Calculated properties

formula, case, functional, remark, initial-state chemical shift of the O 1s binding energy from its mean in the defect-free film [eV], "O 1s binding energy shift in the initial-state approximation, relative to the same atom without the defect [eV]"
melt-quenched amorphous InGaZnO4 (quench rate 3 K/ps), "O atom (neighbours Ga at 1.82 Å (which has 4 O), Zn at 2.04 Å (4 O), In at 2.15 Å (5 O); 4.0 Å from the defect) at an O vacancy (charge 0; the missing O was bonded to 2 In and 1 Zn; nearest metals Zn at 1.6 Å, In at 1.9 Å, In at 1.9 Å, Ga at 3.3 Å and Zn at 3.6 Å)", r²SCAN, not checked against measurements; a learned potential made the glass; with the core hole its sign may differ, -0.15, -0.15